compound & space group & case & method & remark & result \\
\hline
rhombohedral SrMnF6 & R-3m & S-on-F substitution (SF), 1 in 24 & DFT-r2SCAN & - & largest atomic spin magnetic moment 2.611 Bohr magnetons \\
rhombohedral La2Y3 & R-3m & - & vdW-DF2 & without LO-TO splitting & highest optical phonon frequency at Γ 126 cm^-1 \\
monoclinic SrCa3Y2O6 & Cm & - & DFT-HSE06 & - & E_f -2.9 eV atom⁻¹ \\
Nb8W & I4/mmm & (110) surface, 6.9 Å film & DFT-HSE06 & doubtful: it includes the strain energy of another functional's geometry & surface formation energy 2.3 J/m2 \\
L12 TiCo3 & - & Nb-on-Ti substitution (NbTi), 1 in 8 & PET-OMat-S (machine-learned potential) & - & substitution energy E_sub 0.5 eV \\
tetragonal SnTe3(110) & P4/mmm & 18.9 Å film & DFT-r2SCAN & doubtful & surface formation energy 0.1 J/m2 \\
tetragonal Mg3Zn2Sn & P4/mmm & neutral Mg on the Sn site (MgSn), 54-atom cell & HSEsol & - & density of states N(E) averaged over approximately E_F ± 0.4 eV 0.310 states/eV per atom \\
NiAs-type SnCu & P63/mmc & As substituting for Cu, 1 in 16 & DFT-HSE06 & - & substitution energy E_sub 0.8 eV \\